crystal	system	functional	remark	0 K thermochemical threshold energy [eV]
the gas-phase ion-pair formation e⁻ + Mg(OH)(OtBu) → Mg(OtBu)⁺ (rearranged) + OH⁻ + e⁻	-	B2GP-PLYP-D3(BJ)//ωB97X-D3(BJ)	not checked against measurements	9.98
gas-phase dissociative ionization e⁻ + GeCl3(NHtBu) → GeCl2(NHtBu) + Cl⁺ + 2 e⁻	-	ωB97M-V//ωB97X-D3(BJ)	not checked against measurements	16.84
gas-phase dissociative ionization e⁻ + ScCl2(OiPr) → ScCl(OiPr)⁺ + Cl + 2 e⁻	-	B2GP-PLYP-D3(BJ)//ωB97X-D3(BJ)	not checked against measurements	11.50
gas-phase reaction e + HCOCl → CHCl + O⁺ + 2e	-	CCSD(T)//ωB97X-D3(BJ)	not checked against measurements; a ground state's spin is unsure; spin-contaminated	21.21
gas-phase dissociative electron attachment e⁻ + Ru(allyl)Cl(CO) → RuCl(CO) + allyl⁻	-	ωB97M-V//ωB97X-D3(BJ)	not checked against measurements; a ground state's spin is unsure	2.68
gas-phase dissociative electron attachment e⁻ + IrMe(CO)4 → IrMe(CO)3⁻ + CO	-	B2GP-PLYP-D3(BJ)//ωB97X-D3(BJ)	not checked against measurements	-0.25
dissociative electron attachment to gas-phase GaH2(AsH3) yielding GaH(AsH3)⁻ + H	-	ωB97M-V//ωB97X-D3(BJ)	not checked against measurements	1.62
the gas-phase dissociative ionization e⁻ + BH(OEt) → BH⁺ + OEt + 2 e⁻	-	PBE0-D3(BJ)//ωB97X-D3(BJ)	not checked against measurements; a structure keeps a stray imaginary mode	14.78
gas-phase reaction e + SnOI2 → SnI2 + O⁺ + 2e	-	PBE0-D3(BJ)//ωB97X-D3(BJ)	not checked against measurements	16.25
gas-phase dissociative electron attachment e⁻ + SiCpCl3 → SiCpCl2 + Cl⁻	-	PBE0-D3(BJ)//ωB97X-D3(BJ)	not checked against measurements	1.12
gas-phase dissociative electron attachment e⁻ + SiF2(OiPr) → SiF2⁻ + OiPr	-	PBE0-D3(BJ)//ωB97X-D3(BJ)	not checked against measurements	2.48
the gas-phase dissociative ionization e⁻ + RuCpCl(CO) → RuCl(CO) + Cp⁺ + 2 e⁻	-	ωB97M-V//ωB97X-D3(BJ)	not checked against measurements; a ground state's spin is unsure	12.36
electron-induced ion-pair dissociation of gaseous BCl(OH2) into H2O⁺ and BCl⁻	-	ωB97M-V//ωB97X-D3(BJ)	not checked against measurements	12.71
gas-phase dissociative ionization e⁻ + MnMe2 → MnMe + CH3⁺ + 2 e⁻	-	r2SCAN-D4//ωB97X-D3(BJ)	not checked against measurements; a ground state's spin is unsure	12.71
electron-induced ion-pair dissociation of gaseous CHF2CF2CH2F into CH2F⁺ and CHF2CF2⁻	parent molecule: 1,1,2,2,3-pentafluoropropane	PBE0-D3(BJ)//ωB97X-D3(BJ)	not checked against measurements	11.62
gas-phase dissociative ionization e⁻ + TaCl3(OMe) → TaCl2(OMe)⁺ + Cl + 2 e⁻	-	ωB97M-V//ωB97X-D3(BJ)	not checked against measurements	11.19